Computed values

Cu2LaMn (space group P4/mmm, tetragonal) was studied in PET-OMat-S (machine-learned potential) (remark: not the ground state), where its min. optical phonon freq. at Γ (imag. as negative) equals 81.83 cm^-1.

Within DFT-r2SCAN, antifluorite dilithium telluride (at 2 GPa) is found to have a min. optical phonon freq. at Γ (imag. as negative) of 282.4 cm^-1, an average high-frequency dielectric constant of 4.651, an orientationally averaged refractive index in the long-wavelength limit of 2.156 and a birefringence (ne − no) of 0.000.

magnesium germanium nitride (space group P3m1, trigonal) (+3% biaxial strain in the (0001) plane) was studied in PET-OMAD-S (machine-learned potential), where its min. optical phonon freq. at Γ (imag. as negative) equals 169.0 cm^-1.

Within DFT-PBEsol, InN2Sc (space group P3m1, trigonal) is found to have a min. optical phonon freq. at Γ (imag. as negative) of 121.8 cm^-1, an average high-frequency dielectric constant of 6.943 and an orientationally averaged refractive index in the long-wavelength limit of 2.635.

wurtzite gallium(III) arsenide (-2.25% uniaxial strain along [11-20]) was studied in revPBE, where its min. optical phonon freq. at Γ (imag. as negative) equals 57.38 cm^-1.

Within WC, rhombohedral Ba2BiO6Sb is found to have a min. optical phonon freq. at Γ (imag. as negative) of 16.75 cm^-1.

Within DFT-PBE, ZnHgSe2 (space group P-4m2) is found to have a min. optical phonon freq. at Γ (imag. as negative) of 34.32 cm^-1.

Within PET-OMat-S (machine-learned potential), Ga2InN3 (space group I-4m2, tetragonal) (+2% uniaxial strain along [001], other dimensions held) is found to have a min. optical phonon freq. at Γ (imag. as negative) of 120.9 cm^-1.

Within CHGNet 0.3.0 (machine-learned potential), zirconium oxide (space group P4_2/nmc, tetragonal) is found to have a min. optical phonon freq. at Γ (imag. as negative) of -81.49 cm^-1.

Within PET-OMAD-S (machine-learned potential), KAg2PS4 (space group I-42m) (on the lattice of KAg2SbS4) is found to have a min. optical phonon freq. at Γ (imag. as negative) of 20.78 cm^-1.

AlIrRuTi (space group P4mm, tetragonal) was studied in DFT-r2SCAN, where its min. optical phonon freq. at Γ (imag. as negative) equals 145.7 cm^-1.

NaSSeV (space group P-6m2, hexagonal) was studied in DFT (LDA), where its min. optical phonon freq. at Γ (imag. as negative) equals 53.28 cm^-1.